Computed values

Ga$_{3}$In$_{3}$Se$_{4}$Te$_{2}$ (Cm, #8) by PBE+D3(BJ) => lattice constant a 16.71 Å, lattice constant b 4.000 Å, lattice constant c 12.60 Å, density 5.433 g/cm³, mean distance to the nearest neighbour 2.560 Å, β of the conventional cell 125.3 °
Cu$_{2}$Rh(001) surface (I4/mmm, #139), 10.9 Å thin film by PBE => density of states within about 0.2 eV of the Fermi level 1.149 states/eV per atom